Relaxed structures from a DFT study of Sn on Hf's site in HfSiO4 (I41/amd)

They can include metastable forms and reference structures, such as a clean host or a free molecule. Learned potentials proposed many of the starting structures, and made any amorphous part.

A periodic cell (Hf29O120Si30Sn, charge -1, net moment 1 μB), relaxed in HSE06:
180
Lattice="9.8718 3.2906 8.9562 3.2906 -9.8718 -8.9562 -3.2906 9.8718 -8.9562" pbc="T T T"
O 0 0.377 -16.629
Si 0 1.645 -15.641
O 1.221 -1.678 -15.241
O 1.215 1.646 -14.559
Hf 3.289 1.647 -14.179
O 3.291 -0.43 -13.768
O 0.001 3.73 -13.102
Si 3.294 -1.638 -12.689
Hf 0 1.645 -12.684
O 2.08 -4.925 -12.28
O 2.081 1.647 -12.262
O 4.503 1.643 -12.274
O 2.08 -1.626 -11.616
O 4.508 -1.623 -11.616
Si 3.29 -4.896 -11.196
Si 3.295 1.651 -11.193
Hf -0.005 4.938 -11.198
O 0 0.432 -10.778
O 6.588 0.43 -10.779
O 6.572 2.848 -10.79
O 0.001 2.858 -10.778
O 3.288 -6.053 -10.078
O 3.292 -3.664 -10.146
O 3.297 0.443 -10.114
O 3.288 2.862 -10.118
Sn 3.291 -8.227 -9.703
Hf 3.294 -1.632 -9.699
Si 0 1.645 -9.703
Si 6.583 1.645 -9.705
Hf 3.278 4.939 -9.707
O 1.217 -1.643 -9.289
O 5.372 -1.639 -9.287
O -1.216 4.933 -9.289
O 1.202 4.942 -9.293
O 5.309 4.937 -9.261
O 5.377 -4.925 -8.617
O 1.213 1.645 -8.628
O 7.786 1.634 -8.617
O 5.368 1.65 -8.632
O -1.203 8.217 -8.616
Hf 3.29 -4.945 -8.207
Si 6.581 -1.645 -8.21
Hf 3.293 1.651 -8.208
Si -0.005 4.94 -8.213
Si 6.541 4.935 -8.21
O 3.292 -2.852 -7.8
O 3.294 -0.428 -7.788
O 3.271 3.725 -7.79
O 3.269 6.153 -7.791
O 3.291 -6.958 -7.673
O 6.588 -2.856 -7.133
O 6.575 -0.435 -7.132
O -0.002 3.726 -7.145
O 6.571 3.725 -7.126
O 0.002 6.148 -7.133
O 6.573 6.145 -7.128
Hf 6.577 -4.936 -6.718
Si 3.293 -1.647 -6.719
Hf 0 1.645 -6.723
Hf 6.585 1.645 -6.718
Si 3.283 4.939 -6.718
Hf -0.003 8.229 -6.716
O 2.07 -4.904 -6.285
O 4.511 -4.903 -6.285
O 2.085 1.645 -6.304
O 4.506 1.649 -6.314
O 8.652 1.612 -6.285
O 2.079 8.231 -6.302
O 4.502 8.221 -6.302
O 4.505 -1.655 -5.642
O 2.081 -1.646 -5.643
O 8.658 -1.636 -5.642
O 2.075 4.936 -5.638
O 4.499 4.945 -5.645
O 8.657 4.935 -5.603
Si 3.29 -4.927 -5.221
Hf 6.581 -1.645 -5.225
Si 3.3 1.646 -5.229
Si 9.873 1.636 -5.221
Hf -0.002 4.934 -5.227
Hf 6.583 4.934 -5.223
Si 3.291 8.226 -5.225
O 6.582 -6.145 -4.808
O 6.591 -3.722 -4.808
O 0.001 0.43 -4.848
O 6.572 0.431 -4.808
O 0 2.86 -4.848
O 6.581 2.855 -4.808
O 0.009 7.018 -4.805
O 6.581 7.011 -4.812
O 9.838 -3.716 -4.166
O 3.324 0.425 -4.166
O 3.323 2.866 -4.165
O 3.287 -3.721 -4.136
O 9.875 0.43 -4.136
O 9.872 2.851 -4.146
O 3.286 7.015 -4.149
O 3.296 9.438 -4.149
Si 0 1.645 -3.765
Si 6.583 -4.933 -3.732
Hf 3.291 -1.641 -3.732
Hf 9.872 -1.649 -3.732
Si 6.58 1.643 -3.731
Hf 3.288 4.933 -3.735
Si 6.578 8.219 -3.733
O 1.211 -1.656 -3.324
O 5.371 -1.652 -3.318
O 7.792 -1.639 -3.318
O 1.209 4.944 -3.323
O 5.369 4.938 -3.318
O 7.792 4.934 -3.305
O 1.269 1.645 -2.778
O 5.364 -4.933 -2.662
O 7.788 -4.935 -2.65
O 5.375 1.644 -2.65
O 7.799 1.642 -2.662
O 5.364 8.204 -2.66
O 7.792 8.207 -2.66
Hf 9.881 -4.937 -2.243
Si 6.581 -1.645 -2.241
Hf 3.281 1.646 -2.243
Hf 9.878 1.643 -2.242
Si 6.577 4.93 -2.237
Hf 3.291 8.226 -2.241
O 3.286 -2.859 -1.819
O 9.861 -2.85 -1.833
O 3.302 -0.441 -1.833
O 9.877 -0.432 -1.819
O 3.3 3.732 -1.834
O 3.284 6.151 -1.823
O 6.575 -2.855 -1.164
O 6.587 -0.436 -1.164
O 6.584 3.719 -1.162
O 6.575 6.138 -1.157
O 6.58 10.245 -1.19
Hf 6.595 1.642 -0.751
Si 3.291 -1.643 -0.746
Si 9.872 -1.647 -0.746
Si 3.289 4.936 -0.748
Hf 6.578 8.213 -0.743
O 10.99 -4.939 -0.372
O 2.173 1.647 -0.372
O 4.563 1.644 -0.304
O 8.67 1.639 -0.337
O 4.501 8.22 -0.331
O 8.657 -1.653 0.329
O 4.506 -1.638 0.329
O 11.075 -1.636 0.34
O 4.504 4.931 0.325
O 8.659 4.936 0.328
Hf 6.581 -1.645 0.746
Si 3.331 1.646 0.746
Si 9.877 1.641 0.743
Hf 6.579 4.93 0.748
Hf 6.582 11.526 0.749
O 6.604 0.428 1.166
O 6.601 2.856 1.166
O 6.578 7.009 1.168
O 6.58 9.433 1.156
O 3.299 0.436 1.829
O 9.87 0.433 1.824
O 3.301 2.856 1.83
O 9.874 2.855 1.811
Hf 9.875 -1.648 2.241
Si 6.589 1.642 2.239
Si 6.579 8.228 2.237
O 5.366 4.932 2.642
O 7.788 4.936 2.652
O 5.373 1.636 3.311
O 7.797 1.645 3.318
O 7.791 8.227 3.313
Hf 9.874 1.647 3.729
Si 6.572 4.935 3.727
O 9.863 -0.437 4.151
O 6.549 3.715 4.791
Hf 6.584 1.648 5.221
O 8.663 1.637 5.634
O 8.603 4.936 6.178
Si 9.873 1.605 6.716
O 9.874 2.763 7.834
